First-principles data

r²SCAN+rVV10//rev-vdW-DF2 predicts that the reaction Rh(CH2CHCH2)(CO)2(g) + 1/2 NH3(g) → Rh(s) + 5/6 CH3CHCH2(g) + 1/2 HCN(g) + 2 CO(g) + 1/2 H2(g) (remark: this method missed its lab check, putting depositions too far uphill) has an electronic contribution to the reaction energy of 1.96 eV, a thermodynamic driving force as ΔG of reaction at 200 °C, each gas at 1 bar of 0.18 eV, a thermodynamic driving force as ΔG of reaction at 300 °C, each gas at 1 bar of -0.14 eV and a thermodynamic driving force as ΔG of reaction at 400 °C, each gas at 1 bar of -0.46 eV.

r²SCAN+rVV10//rev-vdW-DF2 gives the reaction Ru(CH2CHCHCH2)(PhEt)(g) + 24 H2O(g) → Ru(s) + 12 CO2(g) + 32 H2(g) (PhEt: ethylbenzene) (remark: this method missed its lab check, putting depositions too far uphill) an electronic contribution to the reaction energy of 13.29 eV, a thermodynamic driving force as ΔG of reaction at 200 °C, each gas at 1 bar of -2.00 eV, a thermodynamic driving force as ΔG of reaction at 300 °C, each gas at 1 bar of -4.01 eV and a thermodynamic driving force as ΔG of reaction at 400 °C, each gas at 1 bar of -6.11 eV.

r²SCAN+rVV10//rev-vdW-DF2 predicts that the reaction Mo(PhEt)2(g) + 22 CH3CH(CH3)OH(g) → Mo(s) + 22 CH3C(CH3)O(g) + 16 CH4(g) (PhEt: ethylbenzene) (remark: this method missed its lab check, putting depositions too far uphill) has an electronic contribution to the reaction energy of 0.36 eV, a thermodynamic driving force as ΔG of reaction at 200 °C, each gas at 1 bar of -14.25 eV, a thermodynamic driving force as ΔG of reaction at 300 °C, each gas at 1 bar of -16.83 eV and a thermodynamic driving force as ΔG of reaction at 400 °C, each gas at 1 bar of -19.40 eV.

r²SCAN+rVV10//rev-vdW-DF2 gives the reaction Ir(EtCp)(chd)(g) + 9/4 CH3OH(g) → Ir(s) + 13/2 C2H4(g) + 9/4 CO(g) (chd: 1,3-cyclohexadiene) (remark: this method missed its lab check, putting depositions too far uphill) an electronic contribution to the reaction energy of 5.14 eV, a thermodynamic driving force as ΔG of reaction at 200 °C, each gas at 1 bar of 0.16 eV, a thermodynamic driving force as ΔG of reaction at 300 °C, each gas at 1 bar of -0.75 eV and a thermodynamic driving force as ΔG of reaction at 400 °C, each gas at 1 bar of -1.66 eV.